Q: What does DFT (PBEsol) give for ZnMn4S2Te3 (R3m, #160)?
A: The ΔEf is -0.13 eV per atom.

Task: estimate the r2SCAN meta-GGA result for FrPtH2 (Cmcm).
Answer: ΔEf -0.34 eV per atom

Task: estimate the MACE-MPA-0 (machine-learned potential) result for Ba3SrNb2O9 (P-3m1, #164).
Answer: ΔEf -2.98 eV per atom

Q: What does BLYP give for Sr3In2SnGe (Imm2, #44)?
A: The ΔEf is -0.61 eV per atom.